When a neutral Te antisite on the Co site (TeCo) (next to 2 Br and 4 Te) in Co2Te2ClBr in Pmm2 (24 atoms per supercell) is calculated with rVV10 (remark: doubtful), the DOS within ~0.4 eV of EF is 0.574 states/eV per atom and the net μ_spin per cell is 0.000 μ_B.
When a neutral Mo vacancy (site 2 of 3) in Zr2TiMo3N6 in P312 (36-atom cell) is calculated with r2SCAN+D3(BJ), the DOS within ~0.4 eV of EF is 0.352 states/eV per atom.
We ran optB88-vdW on Ga substituting for Sn in SrMg2SnSi in I4mm (1 in 5) and found that its DOS within ~0.4 eV of EF is 0.287 states/eV per atom.
When a neutral vacant Cr site (VCr) in LuCr4Al8 intermetallic in I4/mmm (26-atom supercell, referenced to the pure elements) is calculated with r2SCAN meta-GGA (remark: doubtful: the cells may be in different spin or electronic states, so their differences needn't come from the stated change), the formation energy E_f is -0.3 eV.
We ran MACE-MPA-0 (machine-learned potential) on In3BiS2SeTe3 in Imm2 and found that its maximum phonon frequency at Γ (simulation cell) is 191.9 1/cm.
We ran HSE06 hybrid DFT on LiFeHfTiO6 in R3 and found that its B0 is 150 GPa.
When the (10-10) face of NiAs-type CoS (5.7 Å thick film) is calculated with HSE06 hybrid DFT, the theoretical E_gap is 0.0 eV.
We ran r2SCAN meta-GGA on a Mn-for-Si substitution (MnSi) in hafnium nickel silicide (HfNi2Si2) in I4/mmm (1 out of 10) and found that its DOS within ~0.4 eV of EF is 0.575 states/eV per atom, its spin polarisation near the Fermi level is -0.31 %, its net μ_spin per cell is 3.838 μ_B and its largest single-site spin moment (m_max) is 3.396 μ_B.
We ran r2SCAN meta-GGA on the (0001) face of MnNi3 intermetallic in R-3m (4.0 Å thick film) and found that its E_vac − EF is 4.6 eV.
When a Ru-for-Ir substitution (RuIr) in lanthanum iridium oxide (La5Ir2O12) in C2/m (1 out of 4) is calculated with r2SCAN+rVV10, the DOS within ~0.4 eV of EF is 0.174 states/eV per atom, the spin polarisation near the Fermi level is -18.86 %, the net μ_spin per cell is 0.991 μ_B and the largest single-site spin moment (m_max) is 1.164 μ_B.
When silver gallium sulfide (Ag2GaS3) in Cc is calculated with r2SCAN meta-GGA, the DOS within ~0.4 eV of EF is 0.513 states/eV per atom.
When a Ba-for-Sr substitution (BaSr) in strontium platinum palladium arsenide (SrPtPd2As) in C2/m (1 out of 6) is calculated with r2SCAN+SOC, the DOS within ~0.4 eV of EF is 0.450 states/eV per atom.
When the (100) face of TiPtNiZn intermetallic in I-4m2 (3.8 Å thick film) is calculated with WC (remark: doubtful), the E_vac − EF is 4.3 eV.
We ran rVV10 on an isolated sheet of Mo2SSe2Te in Cm (1L) and found that its cleavage energy Ecl is 0.4 J/m².
We ran HISS on silver tin telluride (Ag2SnTe3) in Fdd2 and found that its me* is 0.07 mₑ.
We ran r2SCAN meta-GGA on the (100) face of NiAg2Cu4 intermetallic in I4mm (4.1 Å thick film) and found that its net magnetization is 0.1 μB per atom.
We ran r2SCAN meta-GGA on a W-for-Mo substitution (W_Mo) in zirconium molybdenum vanadium sulfide (ZrMo2VS8) in Imm2 (1 out of 4) and found that its DOS within ~0.4 eV of EF is 0.184 states/eV per atom, its spin polarisation near the Fermi level is 61.20 %, its net μ_spin per cell is 2.291 μ_B and its largest single-site spin moment (m_max) is 1.004 μ_B.
We ran HSE06 hybrid DFT on a neutral vacant Ru site (VRu) in strontium palladium ruthenium germanide (SrPdRuGe2) in I-4m2 (25-atom supercell, referenced to the pure elements) (remark: doubtful: it includes the strain energy of another functional's geometry) and found that its formation energy E_f is 1.4 eV.
When the (010) face of Cd4HgS4Se in Cm (6.2 Å thick film) is calculated with SOGGA (remark: doubtful: it includes the strain energy of another functional's geometry), the surface formation energy is 0.4 J/m².
We ran r2SCAN meta-GGA on the (11-20) face of CaYPd4Al2 intermetallic in P-6m2 (8.6 Å thick film) and found that its DOS within ~0.2 eV of EF is 0.493 states/eV per atom.
When scandium cobalt nickel carbide (ScCo2NiC) in P4/mmm is calculated with SOGGA, the DOS within ~0.4 eV of EF is 0.683 states/eV per atom.
When a Fe-for-Ni substitution (FeNi) in nickel indium telluride (NiIn2Te4) in I-4 (1 out of 5) is calculated with HISS, the DOS within ~0.4 eV of EF is 0.001 states/eV per atom, the net μ_spin per cell is 12 μ_B and the largest single-site spin moment (m_max) is 3.693 μ_B.
When a Si-for-P substitution (SiP) (next to 4 Al) in GaAlPSb in P-4m2 (1 out of 8) is calculated with WC (remark: doubtful: it includes the strain energy of another functional's geometry), the ΔE_sub is 1.7 eV.
We ran DFT-LDA on a neutral vacant Ca site (VCa) in strontium calcium tin telluride (Sr2CaSnTe4) in P2/m (32-atom supercell, referenced to the pure elements) (remark: doubtful: it includes the strain energy of another functional's geometry) and found that its formation energy E_f is 5.6 eV.
We ran r2SCAN meta-GGA on InAl3P2SbAs in Cm and found that its mass per unit volume is 3.874 g/cm^3, its mean distance to the closest neighbouring atom is 2.435 Å, its lattice parameter a is 13.53 Å, its lattice parameter b is 4.102 Å, its c lattice constant is 7.126 Å and its ∠(a, c) of the conventional cell is 99.98 deg.
When scandium iron germanide (ScFeGe) in I4/mmm is calculated with PBEsol+DMFT, the highest long-lived on-site d-electron moment in the paramagnetic (PM) phase is 0.328 μ_B and the largest instantaneous d-electron local moment is 1.734 μ_B.
We ran rev-vdW-DF2 on Hf2STe3 in P-3m1 and found that its B0 is 26 GPa.
We ran DFT (PBEsol) on the (11-20) face of sodium thorium phosphide (Na2ThP2) in P-3m1 (10.9 Å thick film) and found that its surface formation energy is 0.9 J/m².
We ran HISS on the (11-20) face of beryllium mercury zinc telluride (Be2HgZnTe4) in P3m1 (4.2 Å thick film) and found that its theoretical E_gap is 3.6 eV.
We ran OFR2 on C substituting for N (next to 6 Nb) in Ta3Nb2N5 in P-6m2 (20% C) and found that its DOS within ~0.4 eV of EF is 0.315 states/eV per atom.
We ran HSE06 hybrid DFT on zinc lead selenide (ZnPb3Se4) in Pm-3m and found that its atomic volume is 27 Å³/atom.
We ran HSE06 hybrid DFT on a (001) thin film of AuCuIn intermetallic (thickness: approx. 14 Å, indexing: ordered cell, substitution: Pd for outermost In) and found that its theoretical E_gap is 0.0 eV.